First-principles data

When Sb(0001) on WSi2(101) (molybdenum disilicide structure) is calculated with r2SCAN+rVV10, the W_adh (upper limit 2 × metal surface energy) is 0.47 J/m^2.
When Sb(0001) deposited on Sc-terminated ScB₂(112̄1) is calculated with r2SCAN+rVV10, the W_adh (upper limit 2 × metal surface energy) is 0.70 J/m^2.
We ran r2SCAN+rVV10 on Bi(0001) deposited on Sc-terminated ScB₂(0001) and found that its W_adh (upper limit 2 × metal surface energy) is 0.46 J/m^2.